gas-phase dissociative electron attachment e⁻ + Hdmap → CH3CH(CH2)OH⁻ + NMe2, parent molecule: 1-dimethylamino-2-propanol / r2SCAN-D4//ωB97X-D3(BJ) (remark: not checked against measurements) / thermochemical threshold energy at 0 K 2.58 eV